First-principles data

Q: What does r²SCAN give for Li2FeCr3O8 (C2/m)?
A: The elastic shear modulus is 68 GPa and the modulus of elasticity in tension is 175 GPa.

Task: estimate the r2SCAN, averaged at 300 K, over all directions result for CuMgBeAlS4 (Pc).
Answer: avg. m_h* 4.71 m_0

Q: What does G₀W₀@r2SCAN (with r2SCAN's spin-orbit coupling added) give for Zn2BeTe3 (Imm2)?
A: The minimum vertical band gap from one-shot GW with spin-orbit coupling is 2.94 eV and the calculated ΔE_g (direct minus fundamental, SOC-corrected G0W0) is 0.08 eV.

Task: estimate the r2SCAN+rVV10 result for ZnInF3 (Pm-3m).
Answer: elastic shear modulus 32 GPa and modulus of elasticity in tension 86 GPa

Task: estimate the r²SCAN result for the PrNi4Ru (100) surface (Cmmm).
Answer: WF 3.99 eV

Task: estimate the r2SCAN+rVV10 result for BaYSbS (P4/nmm).
Answer: ΔE_f -1.88 eV per atom

Task: estimate the r²SCAN result for the delafossite CuAlO2 (01-12) surface (R-3m).
Answer: surface formation energy 1.09 J m-2

Task: estimate the r2SCAN+rVV10 result for type-I clathrate Ge15P8Te4.
Answer: volume 20.5 Å³/atom